Computed values

Formula & Space group & System & Theory & Remark & Result \\
\hline
(44-1) intermetallic Li3Mg8Ag surface & #12 & - & r2SCAN & - & surface energy 0.81 J/m² \\
kyanite-type Al2GeO5 & - & - & a fit to the RPA's screening (on r²SCAN's bands) & - & inverse range of the screening 1.46 Å⁻¹ \\
lithium palladium germanide (Li2PdGe) & #216 & - & r²SCAN+rVV10 & - & redness a* less yellowness b* -38 \\
calcium nickel silicide (CaNi5Si2) & #71 & (100) face, no spin & r2SCAN & - & surface energy 1.72 J/m² \\
Sr2CaLa2Ti3O12 & #1 & - & HSE06 & - & calculated band gap 4.11 eV \\
intermetallic Sr2Cu2In & #71 & - & PBEsol & - & net moment 0.00 μB per atom \\
GeSe2 & Fdd2 & - & derived from AMSET without the carriers' screening of phonons (r²SCAN's bands fitted to HSE06's, with spin-orbit coupling), and from the phonons' Boltzmann equation (r²SCAN+rVV10) & - & peak figure of merit with holes at 900 K for the lattice scaled from 300 K 0.73 \\
NaTa3O8 & P21/c & - & r2SCAN & - & density 7.94 g/cm³; energy above competing phases 0 meV/atom; cohesive energy 6.99 eV/atom \\
ScGe3Te6 & P21/m & - & r²SCAN+rVV10 & - & free path beyond which half of the heat is carried at 300 K by the Boltzmann equation in r2SCAN 7.8 nm; share of the heat-carrying phonons' scattering that is by four-phonon collisions at 300 K by the Boltzmann equation in r2SCAN 10.5 % \\
In4SbSe3 & #139 & - & r²SCAN+rVV10 & - & density 6.69 g/cm³; energy above competing phases 63 meV/atom; cohesive energy 3.16 eV/atom; states at Fermi level 0.34 per eV per atom \\
strontium tin phosphide (Sr5Sn2P6) & #55 & - & Boltzmann equation in r²SCAN+rVV10 & - & share of the lattice thermal conductivity that is tunnelling between modes at 300 K by the Boltzmann equation in r2SCAN 5.45 %; ratio of the best direction's lattice thermal conductivity to the worst's at 300 K by the Boltzmann equation in r2SCAN 2.01; lattice thermal conductivity in its worst direction at 300 K by the Boltzmann equation in r2SCAN 2.31 W/(m K); mean width of the phonons, as a share of their frequency, at 300 K by the Boltzmann equation in r2SCAN 1.48 %; mean lattice thermal conductivity at 300 K by the Boltzmann equation in r2SCAN 3.10 W/(m K) \\
Li2CoGa8 & P4/mmm & - & r2SCAN & - & volume 15.6 Å³ per atom \\
tantalum carbide (Ta4C3) & #160 & - & Eliashberg theory (on r²SCAN's linear response, with PBEsol's spin-orbit correction) & - & Sommerfeld coefficient γ in r2SCAN, with any correction for spin-orbit coupling 3.06 mJ/(mol K²); superconducting temperature by anisotropic Eliashberg theory in r2SCAN, with any correction for spin-orbit coupling 0.0 K; electron-phonon coupling λ 0.21; superconducting temperature by isotropic Eliashberg theory 0.0 K; product of λ and the phonons' mean square energy in r2SCAN, with any correction for spin-orbit coupling 380 meV²; logarithmic mean energy of the phonons that couple in r2SCAN, with any correction for spin-orbit coupling 24.3 meV \\
silver cadmium indium sulfide (AgCd2InS4) & #31 & (110) face & r2SCAN & - & surface energy 0.35 J/m² \\
aluminum germanide (AlGe) & #2 & - & G0W0 from r²SCAN & a lower bound & lifetime of electrons at 2 eV by G0W0 32.9 fs; inelastic mean free path of electrons at 2 eV by G0W0 33.0 nm; lifetime of holes at 2 eV by G0W0 32.9 fs; inelastic mean free path of holes at 2 eV by G0W0 25.5 nm \\
BiCuP2S6 & R-3 & - & r²SCAN+rVV10 & - & volume 22.2 Å³ per atom \\